In4P3As (Amm2)
functional: DFT (PBEsol)
ΔE_f: -0.21 eV per atom

Al2B2P3N (Fmm2)
functional: DFT (PBEsol)
ΔE_f: -0.33 eV per atom